compound & system & method & remark & neutral Cl removal energy at frozen geometry [eV] \\
\hline
Cl-substituted H:Si(100)-(2×1) (6.8 Cl/nm² replacing H, originally one H per dimer atom) & recoil ejection of Cl from the surface, outward normal impulse on an outermost chlorine atom bound to 1 surface silicon atom, 1.18 nm² simulation cell at 0 K & DFT-r2SCAN & this method missed its lab check on differences between elements' cohesive energies & 4.07 \\